## IrZn2Ge in P63/mmc, no. 194
MACE-MPA-0 (machine-learned potential) results
softest optical mode frequency at q = 0 (negative if unstable): 57.93 cm⁻¹

## Ta4GaB in P4/mcc
GGA-PBEsol results
softest optical mode frequency at q = 0 (negative if unstable): 84.18 cm⁻¹

## Zn2Al3 in P-3m1, no. 164
GGA-PBEsol results
softest optical mode frequency at q = 0 (negative if unstable): 55.56 cm⁻¹

## Ti2Pt3 in Cmcm, no. 63
PET-MAD-S 1.6 (machine-learned potential) results
softest optical mode frequency at q = 0 (negative if unstable): 56.24 cm⁻¹

## Sc3ZnAl3Si2 in P-62m, no. 189
MACE-MPA-0 (machine-learned potential) results
softest optical mode frequency at q = 0 (negative if unstable): 131.6 cm⁻¹

## ordered Hf0.5Zr0.5N in Pmmn, no. 59
GGA-PBEsol results
softest optical mode frequency at q = 0 (negative if unstable): 140.1 cm⁻¹

## Ba2CdBi2 in Cmc21, no. 36
MACE-MPA-0 (machine-learned potential) results
softest optical mode frequency at q = 0 (negative if unstable): 32.00 cm⁻¹

## MgHg2Zn2Te5 in I-4m2, no. 119
PET-OMat-S (machine-learned potential) results
softest optical mode frequency at q = 0 (negative if unstable): 20.72 cm⁻¹

## Mg4Sc5Al in P4/mmm, no. 123
GGA-PBEsol results
softest optical mode frequency at q = 0 (negative if unstable): 80.69 cm⁻¹

## Na2CrO4 in I-42m
GGA-PBEsol results
softest optical mode frequency at q = 0 (negative if unstable): 86.60 cm⁻¹

## SrNiSi2 in R3m, no. 160
PET-OMat-S (machine-learned potential) results
softest optical mode frequency at q = 0 (negative if unstable): 113.7 cm⁻¹

## Ta4VMn5 in P4/mmm, no. 123
PET-OMat-S (machine-learned potential) results
softest optical mode frequency at q = 0 (negative if unstable): 50.02 cm⁻¹

## Ir2CoZn in I-4m2, no. 119
GGA-PBEsol results
softest optical mode frequency at q = 0 (negative if unstable): 143.9 cm⁻¹

## Ir5Pt in P4/mmm
PET-MAD-S 1.6 (machine-learned potential) results
softest optical mode frequency at q = 0 (negative if unstable): 68.00 cm⁻¹

## MnFeAs in F-43m, no. 216
PET-OMat-S (machine-learned potential) results
softest optical mode frequency at q = 0 (negative if unstable): 217.9 cm⁻¹

## LaRuFeSi2 in I-4m2, no. 119
MACE-MPA-0 (machine-learned potential) results
softest optical mode frequency at q = 0 (negative if unstable): 114.6 cm⁻¹